Simulation summary

r2SCAN+rVV10//rev-vdW-DF2 gives the elementary step SiH3CH3* → SiH2CH3* + H* on the Si-terminated (110) surface of Mo3Si at a preadsorbed Si coverage of 17.7 nm⁻² (slab area 1.35 × 10⁻¹⁴ cm² per cell) (remark: not checked against measurements; the surface itself rearranges; the layer rearranges into a lower form than its reference; the search may have missed a lower arrangement of the layer) a reaction energy (each species adsorbed separately) of -0.81 eV.

r2SCAN predicts that a Ga atom (bonded to 4 O; to 5 O without the defect; 3.87 Å from the defect) at an O vacancy (charge +2; the missing O was bonded to 3 Ga; nearest metals Ga at 2.1 Å, Ga at 2.5 Å, Ga at 2.8 Å, Ga at 3.1 Å and Ga at 3.2 Å) in indium gallium oxide (amorphous, 1 In per 5 Ga) (remark: not checked against measurements; a learned potential made the glass; without the cell's charged background, about 0.2 eV higher per unit of positive charge; with the core hole its sign may differ) has an initial-state Ga 1s binding-energy shift (relative to its element's mean in the defect-free film) of 0.07 eV and an initial-state Ga 1s binding-energy shift (relative to the same atom without the defect) of -0.01 eV.

r2SCAN+rVV10 gives HF/hydroxylated m-ZrO2(001), θ(HF) = 5.6 nm⁻², bridging OH before adsorption 7.5 nm⁻² (periodic surface cell, 1.07 nm² in area) (remark: a lower structure may exist; a rebuilt layer, which a real surface needn't reach) a mean Bader charge before the modification (surface Zr bonded to 1 F of the added atoms) of 2.66 e, a mean Bader charge after the modification (surface Zr bonded to 1 F of the added atoms) of 2.73 e, a mean length of the intact back bonds to O before the modification (surface Zr bonded to 1 F of the added atoms) of 2.146 Å and a mean length of the intact back bonds to O after the modification (surface Zr bonded to 1 F of the added atoms) of 2.176 Å.

DD-r2SCAN predicts that a native carbon interstitial neighboring a phosphorus atom occupying a carbon lattice site (C_i–P_C) in 4H-SiC (hexagonal C site, spin moment 0 μB in charge state +1 and 1 μB in charge state 0) (remark: may be a broken-symmetry spin state; it has rearranged away from the named sites; such values missed their lab check) has a relaxation energy (charge +1, from the geometry of charge 0) of 1.37 eV, a Huang Rhys factor (charge +1, from the geometry of charge 0) of 32, an effective phonon energy (charge +1, along the +1/0 configuration coordinate) of 41 meV, a relaxation energy (charge 0, from the geometry of charge +1) of 0.58 eV, a Huang Rhys factor (charge 0, from the geometry of charge +1) of 10 and an effective phonon energy (charge 0, along the +1/0 configuration coordinate) of 52 meV.

ωB97M-V//ωB97X-D3(BJ) predicts that the gas-phase ligand exchange SiHCl3 + Ga(CH3)3 → SiCl3CH3 + GaH(CH3)2 has a Eckart tunneling factor at the highest transition state (100 °C) of 1, a Eckart tunneling factor at the highest transition state (200 °C) of 1, a Eckart tunneling factor at the highest transition state (300 °C) of 1 and a Eckart tunneling factor at the highest transition state (400 °C) of 1.

r2SCAN predicts that an O vacancy with added 2 F near the interface of HfO2 on GaN(0001) (0.8 Å into the amorphous HfO2 from interface 1, the Ga face, (0001), of GaN against HfO2) (remark: one site in one model; includes a wider rearrangement of the stack; a lower structure may be missing; not checked against measurements) has a passivation reaction energy (negative if exothermic) exchanging atoms with F2 molecules (Fermi level at mid-gap of GaN) of -8.92 eV and a passivation reaction energy (negative if exothermic) from 2 HF, releasing H2 (Fermi level at mid-gap of GaN) of -3.29 eV.

r2SCAN with semicore states gives an In atom (bonded to 6 O at 2.04 to 2.25 Å) in amorphous In-Ga oxide (In:Ga = 2:1) (defect-free, quenched sample 5) (remark: such values missed their lab check, which had only other elements; a learned potential made the glass) a quadrupole coupling C_Q of ¹¹⁵In of 210 MHz.

LC-ωPBE-D3(BJ)/SMD//B3LYP-D4 predicts that OH⁻-induced splitting of SiF3-OSi(OH)3 (SiO2 model cluster) at its Si–O bond under aqueous conditions (without additional explicit water molecules, etchant 1 mol L⁻¹, associative route) (remark: this method missed its lab check; with so few waters the barrier may be far off) has a Gibbs energy barrier at 25 °C (largest rise from the reactants or any minimum reached first) of 91.8 kJ/mol and a log10 of the Eyring rate per bond in s⁻¹ (25 °C, 1 mol/L of etchant) of -3.3.

LDA on r2SCAN+rVV10 geometries gives a freestanding (100)-oriented HfO2 thin film 6 cation layers thick, cut from the ferroelectric orthorhombic Pca2_1 phase (polar axis along c, 2 O replaced by NH on each surface per 25 Å² cell) (remark: not checked against measurements; the bare film is only metastable) an energy change from the bare film (per O replaced by NH, taking up NH3 and giving off H2O, negative if favorable) of 0.924 eV.

DD-PBE0 on HSE06 geometries gives a tantalum atom occupying a gallium lattice site (TaGa) in β-Ga2O3 (space group C2/m) (charge +1, spin 1/2, on the Ga site with 6 O at a mean 2.00 Å, about Cs symmetry, nucleus: Ga with 4 O at 1.83 to 1.85 Å, 3.34 Å from the atom with the most spin, mean of 2 alike) (remark: sensitive to the k-mesh) a quadrupole coupling eQVzz/h of ⁶⁹Ga of 16.6 MHz and a net spin on the atom (in its Voronoi cell) of 0.005 electrons.

r2SCAN+rVV10 with HSE06 band edges predicts that a manganese interstitial defect (Mn_i) in 3R-MoS2 (remark: a lower state may be missing) has a zero phonon line (hole capture at charge +1) of 0.91 eV, a relaxation energy (hole capture at charge +1) of 0.06 eV and an emission width at 300 K (hole capture at charge +1) of 0.13 eV.

r2SCAN+rVV10//rev-vdW-DF2 gives the reaction MoH2(cyclo[CCHCHCHCH])(Cp)* → MoH2(Cp)* + cyclo[CCHCHCHCH]* on Mo/Si-terminated tetragonal MoSi2(110) (remark: this method puts whole depositions too far uphill; an adsorbate's ring lies on the surface, and has nearly left its metal) a reaction energy (each species adsorbed separately) of 0.37 eV.